NaBaCoH6 (space group F-43m) | DFT (PBEsol) | Poisson's ratio (Hill average) 0.304 | longitudinal speed of sound in a polycrystal 4.116 km/s | transverse speed of sound in a polycrystal 2.184 km/s | elastic Debye temperature 319.2 K
CIn4Cl6O (space group R3m) | HSE06+D3 (remark: doubtful) | hole mass (harmonic mean over directions) 0.835 m_e
Sn2 Te3 (space group R-3m, #166), +3% biaxial strain in the (0001) plane, other dimensions held | MS-B86bl | density of states within about 0.2 eV of the Fermi level 0.484 states/eV per atom
AgCdCO3H (space group P-6m2, #187) | DFT (PBEsol) (remark: doubtful) | hole mass (harmonic mean over directions) 2.901 m_e